Calculations on Nb5Pt4Zn in No. 123 with r2SCAN yield a mean Bader basin volume (Nb) of 13.8 Å³, a mean Bader basin volume (Pt) of 19.1 Å³ and a mean Bader basin volume (Zn) of 15.3 Å³.
With r2SCAN, we obtain for Sc6InP2Se3 in C2/m a mean Bader basin volume (Sc) of 11.4 Å³, a mean Bader basin volume (In) of 33.1 Å³, a mean Bader basin volume (P) of 28.4 Å³ and a mean Bader basin volume (Se) of 29.8 Å³.
Calculations on K2U3TaO12 in No. 12 with r2SCAN+U yield a mean Bader basin volume (K) of 22.1 Å³, a mean Bader basin volume (U) of 14.8 Å³, a mean Bader basin volume (Ta) of 9.0 Å³ and a mean Bader basin volume (O) of 16.9 Å³.
With r2SCAN+U+rVV10, we obtain for PbMn2Br6 in No. 12 a mean Bader basin volume (Pb) of 24.9 Å³, a mean Bader basin volume (Mn) of 12.5 Å³ and a mean Bader basin volume (Br) of 36.1 Å³.